Computed values

GGA-PBE gives monoclinic lithium metaborate (at 6 GPa) (remark: doubtful) a hole effective mass (harmonic mean over directions) of 2.394 m_e.
GGA-PBEsol predicts that CdZn2Sc2O6 [R3m] has a hole effective mass (harmonic mean over directions) of 0.814 m_e.
LDA gives ZrSi5N8 [I-4] (remark: doubtful) a hole effective mass (harmonic mean over directions) of 1.570 m_e.
PBE+D3(BJ) predicts that Ga4TeSeS2 [P3m1] has a hole effective mass (harmonic mean over directions) of 0.246 m_e, a shear modulus (VRH average) of 19.91 GPa, a Young's modulus E in the Hill approximation of 49.53 GPa, a c11 of 92.84 GPa and a c12 of 24.36 GPa.
GGA-PBEsol predicts that a sheet of Bi2GaSbTe6 has a hole effective mass (harmonic mean over directions) of 0.444 m_e.
GGA-PBEsol gives InAl3PAs3 [Pm] (-0.8% uniaxial strain along [001]) a hole effective mass (harmonic mean over directions) of 0.233 m_e, an E_strain of 0.504 meV/atom and a σ_uniaxial (tensile > 0) of -0.800 GPa.
GGA-PBEsol gives SrC2N2Se2 [C2/c] (on the lattice of SrC2N2S2) a hole effective mass (harmonic mean over directions) of 1.318 m_e.
r2SCAN+rVV10 gives WMoTe4 [P-6m2] (at 6 GPa) a hole effective mass (harmonic mean over directions) of 1.181 m_e.
r²SCAN predicts that Ba2LaNbO6 [C2/m] (-3.6% biaxial strain in the (001) plane) has a hole effective mass (harmonic mean over directions) of 2.143 m_e, an E_strain of 24.03 meV/atom and a mean in-plane normal stress in the tension-positive convention of -6.811 GPa.
RPBE predicts that Pb2HfZrO6 [R3m] (at 6 GPa) has a hole effective mass (harmonic mean over directions) of 0.778 m_e.
GFN1-xTB (tight binding) gives Mo4Se7Te [Pm] (remark: doubtful: it relaxed to a cell whose proportions differ from the given one's by over 8%) a hole effective mass (harmonic mean over directions) of 1.193 m_e, a shear modulus (VRH average) of 24.74 GPa, a Young's modulus E in the Hill approximation of 63.29 GPa and a Poisson's ratio from the Hill-averaged bulk and shear moduli of 0.279.
GGA-PBE predicts that BaTiO3 (barium metatitanate) [C222_1] (+2.4% biaxial strain in the (001) plane, other dimensions held) has a hole effective mass (harmonic mean over directions) of 1.673 m_e.
r²SCAN predicts that Sn4Ge2HfSiO16 [Fmmm] (+3.6% shear strain between [001] and [010]) has a hole effective mass (harmonic mean over directions) of 1.947 m_e, an E_strain of 2.386 meV/atom and a shear stress τ of 1.949 GPa.
LDA predicts that YScIn2N4 [P2/m] (remark: doubtful) has a hole effective mass (harmonic mean over directions) of 0.414 m_e.
TASK gives HgZn2S2Se [P3m1] a hole effective mass (harmonic mean over directions) of 0.395 m_e.
GGA-PBEsol gives alpha-trilithium nitride (+1% biaxial strain in the (0001) plane, other dimensions held) a hole effective mass (harmonic mean over directions) of 1.348 m_e, an E_strain of 0.694 meV/atom and a mean in-plane normal stress in the tension-positive convention of 1.530 GPa.